{"compound": "Ag3PtAlGa", "space_group": "Pm", "method": "r2SCAN meta-GGA", "enthalpy of formation [eV atom⁻¹]": -0.23}
{"compound": "Hf3PtCu2Zn3", "space_group": "P-62m", "method": "PET-MAD-S 1.6 (machine-learned potential)", "remark": "doubtful: it relaxed to a cell whose proportions differ from the given one's by over 8%", "enthalpy of formation [eV atom⁻¹]": -0.44}
{"compound": "YMnSiN", "space_group": "P4/nmm", "method": "HSE06 hybrid DFT", "remark": "doubtful: it includes the strain energy of another functional's geometry", "enthalpy of formation [eV atom⁻¹]": -0.77}
{"compound": "MnS2 (manganese disulfide)", "space_group": "P63mc", "method": "MACE-MPA-0 (machine-learned potential)", "remark": "doubtful: it includes the strain energy of another functional's geometry", "enthalpy of formation [eV atom⁻¹]": -0.55, "measured": "MnS2 (hauerite, Pa-3): formation enthalpy = -0.7732 eV/atom (298 K)"}
{"compound": "Ba2Pt4InSn", "space_group": "P-3m1", "method": "HSE06 hybrid DFT", "remark": "doubtful: it includes the strain energy of another functional's geometry", "enthalpy of formation [eV atom⁻¹]": -0.82}
{"compound": "Hg4ZnSe2Te3", "space_group": "Imm2", "method": "vdW-DF3-opt1", "remark": "doubtful: it includes the strain energy of another functional's geometry", "enthalpy of formation [eV atom⁻¹]": -0.16}
{"compound": "Ag2SbF8", "space_group": "C2/m", "method": "SevenNet-l3i5 (machine-learned potential)", "enthalpy of formation [eV atom⁻¹]": -1.81}
{"compound": "ThTlAuSeS2", "space_group": "Cmcm", "method": "r2SCAN meta-GGA", "remark": "doubtful: it includes the strain energy of another functional's geometry", "enthalpy of formation [eV atom⁻¹]": -1.23}
{"compound": "BeZnTeSe", "space_group": "Pmc21", "method": "PBEsol+D3(BJ)", "enthalpy of formation [eV atom⁻¹]": -0.45}
{"compound": "CsAuClF2", "space_group": "C2/m", "method": "r2SCAN+SOC", "enthalpy of formation [eV atom⁻¹]": -1.71}
{"compound": "V2CSn MAX phase", "space_group": "P63/mmc", "method": "PET-MAD-S 1.6 (machine-learned potential)", "enthalpy of formation [eV atom⁻¹]": -0.43}
{"compound": "CsRbIn2O2", "space_group": "Cm", "method": "DFT (PBEsol)", "enthalpy of formation [eV atom⁻¹]": -1.10}